DFT results

According to EAM (force field), Fe4Ni5PtCu2 in #139 has an incompressibility of 149 GPa.